{"formula": "CuBS2", "sg": "I-42d", "xc": "HSE06", "ion-clamped dielectric constant": 6.82, "lowest optical phonon frequency at Γ [cm-1]": 98, "maximum zone-center phonon frequency with LO-TO splitting [cm-1]": 720}